Calculated properties

We ran DFT-PBEsol on orthorhombic Rh5Cu2 (space group No. 71) (-1.2% [001] uniaxial strain) (remark: doubtful: the average over energy may be far from the value at the Fermi level itself, and can even change the other way) and found that its N(E) within ~0.2 eV of EF is 1.289 states/eV per atom.
When tetragonal LuScSi (space group No. 139) (-3% isotropic strain within the (001) plane) is calculated with DFT-PBEsol, the N(E) within ~0.2 eV of EF is 1.286 states/eV per atom, the E_strain is 19.93 meV atom⁻¹ and the mean biaxial stress (tension positive) is -4.928 GPa.
We ran DFT (LDA) on tetragonal RbAuF4 (rubidium tetrafluoroaurate) (space group No. 123) and found that its N(E) within ~0.2 eV of EF is 0.157 states/eV per atom.
We ran WC on Ag7Al (space group Fm-3m) and found that its N(E) within ~0.2 eV of EF is 0.211 states/eV per atom.